DFT results

Within r2SCAN+rVV10, a surface O atom (bonded to Si, and to Hf of the adsorbate; 1.5 Å above the adsorbate-free surface's top heavy atom) beside the adsorbed product of the step Hf(NEtMe)4 → Hf(NEtMe)3* + NEtMe* on bare α-quartz SiO2(0001), closed by siloxane bridges (coverage 0.70 per nm²) (remark: the product may have lower forms) is found to have an O–Si bond length of 1.68 Å and an O–Hf(ads) bond length of 1.94 Å.